DFT results

formula, space group, case, method, remark, result
(0 1 1) In2Co surface, Fddd, -, RPBE, -, adsorption energy of H by RPBE -0.06 eV; adsorption energy of S by RPBE -0.863 eV; adsorption energy of H less that of S by RPBE 0.80 eV
(11-20) ordered Mg0.5Zn0.5Se0.5S0.5 surface, P3m1, -, RPBE, -, adsorption energy of H by RPBE 1.81 eV
(1 0 1) RuMnLu surface, Imma, -, RPBE, -, adsorption energy of H by RPBE -0.42 eV; adsorption energy of CO by RPBE -2.249 eV; adsorption energy of H less that of CO by RPBE 1.82 eV
(1 1 2) Zn2Mg6Ba surface, P4/mmm, -, RPBE, -, adsorption energy of H by RPBE -0.13 eV
Pd2MnIn, Fm-3m, (110) surface, RPBE, -, adsorption energy of H by RPBE -0.21 eV
(0 0 1) Rh5BaAs3 surface, Cmcm, -, RPBE, -, adsorption energy of H by RPBE -0.64 eV; adsorption energy of O by RPBE 0.32 eV; adsorption energy of H less that of O by RPBE -0.96 eV
(2 1 1) GaNiNb4 surface, P4/mcc, -, RPBE, -, adsorption energy of H by RPBE -0.88 eV; adsorption energy of N by RPBE -2.23 eV; adsorption energy of H less that of N by RPBE 1.35 eV
(0 1 1) RuNiLu surface, Imma, -, RPBE, -, adsorption energy of H by RPBE -0.76 eV
(1 0 0) Sn4LiSe5 surface, I4/m, slab: large, RPBE, -, adsorption energy of H by RPBE 0.214 eV
Ta4GaC2, Cmcm, (130) surface, RPBE, -, adsorption energy of H by RPBE -0.99 eV
(1 3 1) h-Al2Ti surface, -, -, RPBE, -, adsorption energy of H by RPBE -0.62 eV; adsorption energy of OH by RPBE -1.29 eV; adsorption energy of H less that of OH by RPBE 0.67 eV
HfZrN2, R-3m, (10-14) surface, RPBE, -, adsorption energy of H by RPBE -0.247 eV
(1 1 4) Ga5Ti2Zr surface, I4/mmm, -, RPBE, -, adsorption energy of H by RPBE -0.62 eV; adsorption energy of OH by RPBE -1.561 eV; adsorption energy of H less that of OH by RPBE 0.94 eV
Ti6ON, P-31c, (11-22) surface, RPBE, -, adsorption energy of H by RPBE -1.24 eV
(10-11) Rh12BaSi6 surface, R-3m, -, RPBE, -, adsorption energy of H by RPBE -0.37 eV; adsorption energy of CO by RPBE -1.838 eV; adsorption energy of H less that of CO by RPBE 1.47 eV
(2 1 0) Zn2Ag9K surface, I41/amd, -, RPBE, relaxed again to a volume 10% larger than its try's, adsorption energy of H by RPBE 0.153 eV; adsorption energy of CO by RPBE -0.06 eV; adsorption energy of H less that of CO by RPBE 0.21 eV